{"compound": "trigonal KRaBaPt", "space_group": "P3m1, no. 156", "method": "r2SCAN meta-GGA", "V/N [Å³ per atom]": 55}
{"compound": "rhombohedral Ag2ZrCl6", "space_group": "R-3, no. 148", "method": "r2SCAN+rVV10", "V/N [Å³ per atom]": 24}
{"compound": "tetragonal aluminum monoxycarbide", "space_group": "P-4m2, no. 115", "method": "HSE06+D3", "V/N [Å³ per atom]": 11}
{"compound": "Na4BaO3", "space_group": "R-3m", "method": "r2SCAN meta-GGA", "V/N [Å³ per atom]": 16}